| Compound | Space group | System | lab value | Functional | Remark | Result |
|---|---|---|---|---|---|---|
| RbZn$_2$(HPO$_4$)(PO$_4$) | P$\bar{1}$ | oxygen vacancy defect, site 2i at 0.15 0.61 0.88 | - | DD-RSH-CAM | further charges may be stable; From another starting structure this defect rearranged the whole cell, so a lower form exists, its energies are upper limits, and its levels may be wrong | transition level above valence band (+2/0) 4.74 eV; transition level below conduction band (+2/0) 4.41 eV |
| Sc$_5$Ge$_2$Te$_2$ | Cmce | - | - | r2SCAN meta-GGA | - | calculated band gap with spin-orbit coupling 0.00 eV |
| CuAu-I-type Ga$_2$SbAs | - | arsenic vacancy defect, in the growth that favours it most | - | r2SCAN+rVV10 with HSE06 band edges | - | formation energy with Fermi level at valence band top (charge +3) 2.98 eV; formation energy with Fermi level at valence band top (charge +2) 2.85 eV; formation energy with Fermi level at valence band top (charge +1) 2.29 eV; formation energy with Fermi level at valence band top (charge 0) 2.67 eV; formation energy with Fermi level at valence band top (charge -2) 3.06 eV; formation energy with Fermi level at valence band top (charge -3) 3.65 eV |
| wurtzite InSb(10$\bar{1}$0) slab | - | terminated by InSb over InSb, from the bulk band edges | InSb (F-43m): ionisation energy 4.77 eV | r2SCAN+rVV10 | - | ionization energy 4.7 eV |